Simulation summary

r2SCAN+D3(BJ) run on trigonal Cd1 Mg1 S3 Sn1 [P3m1, trigonal] finished: calculated smallest direct gap = 1.562 eV
r2SCAN+rVV10 run on monoclinic Br6 Pb2 V1 [C2/m, monoclinic] (remark: doubtful) finished: mean electron effective mass = 0.74 electron masses